Computed values

| Formula | Space group | System | Theory | Defect formation enthalpy ΔH_f [eV] |
|---|---|---|---|---|
| ZrTe2 | P-3m1 | neutral Cu interstitial, 27-atom cell, Zr-rich | PBE+D3(BJ) | 0.24 |